When a shorted capacitor of wurtzite Al0.86B0.14N (0001) between W-ended WN(0001) electrodes (8 cation planes thick, ordered alloy with zigzag chains of the rarer cation, NiAs-type WN strained to fit the film, single domain) is calculated with PBEsol on r2SCAN+rVV10 geometries (remark: the same calculation in r2SCAN+rVV10 missed its lab check; the electrode is strained by up to 5.5%; an interface reacted; includes any change in the interface's bonding), the electron barrier with polarization pointing away from the electrode minus that with it pointing toward the electrode is -0.28 eV. We ran spin-polarized r2SCAN+rVV10 on geometries relaxed without spin on the short-circuited RuO₂(100)/Pca2_1-Hf₀.₅Zr₀.₅O₂(001)/RuO₂(100) heterostructure with each electrode terminated by its O plane (8 cation planes thick, ordered alloy, rutile RuO2 strained to fit the film, abrupt single-domain model, polarization counted from cubic fluorite, with 1 O removed for each outermost cation at its top interface, at the bottom electrode) (remark: the same calculation in r2SCAN+rVV10 missed its lab check; an electrode reconstructed; sensitive to spin; includes any change in the interface's bonding) and found that its electron barrier with polarization pointing away from the electrode minus that with it pointing toward the electrode is 1.89 eV. When the short-circuited TiN(111)/Pca2_1-Hf₀.₅Zr₀.₅O₂(001)/TiN(111) heterostructure with each electrode terminated by its Ti plane (8 cation planes thick, ordered alloy, rock-salt TiN strained to fit the film, single domain, polarization counted from cubic fluorite, with Ga in place of all the outermost cations and 1/2 O removed for each outermost cation at its top interface, at the bottom electrode) is calculated with PBEsol on r2SCAN+rVV10 geometries (remark: the same calculation in r2SCAN+rVV10 missed its lab check; an interface reacted; includes any change in the interface's bonding), the electron barrier with polarization pointing away from the electrode minus that with it pointing toward the electrode is 0.56 eV. When the short-circuited VN(111)/Pca2_1-HfO₂(001)/VN(111) heterostructure with each electrode terminated by its V plane (d = 8 cation planes, B1-phase VN strained to be commensurate with the film, one domain, abrupt junctions, P referred to the cubic fluorite parent phase) is calculated with LDA on r2SCAN+rVV10 geometries (remark: the same calculation in r2SCAN+rVV10 missed its lab check; includes any change in the interface's bonding), the electron barrier with polarization pointing away from the electrode minus that with it pointing toward the electrode is -0.50 eV. When the short-circuited TaN(111)/Pca2_1-Hf₀.₅Zr₀.₅O₂(001)/TaN(111) heterostructure with each electrode terminated by its Ta plane (8 cation planes thick, ordered alloy, rock-salt TaN strained to fit the film, abrupt single-domain model, polarization counted from cubic fluorite, with 1/2 F added for each outermost cation at its top interface, at the top electrode) is calculated with LDA on r2SCAN+rVV10 geometries (remark: the same calculation in r2SCAN+rVV10 missed its lab check; an electrode reconstructed; includes any change in the interface's bonding), the electron barrier with polarization pointing away from the electrode minus that with it pointing toward the electrode is 0.41 eV.